Computed values

- wurtzite ZnS in P63mc, C substituting for Zn, 1 in 24: HSE06 computed width of the largest electronic gap close to EF 1.587 eV, computed energy gap between occupied and unoccupied states 1.305 eV [measured: undoped ZnS (2H, P63mc): band gap 3.91 eV (2 K, gap at Gamma)]
- Fe3Co4Si in I4/mmm, #139, neutral missing Fe atom (8-fold site), 32-atom supercell, referenced to the pure elements: PBEsol ΔEf 1.20 eV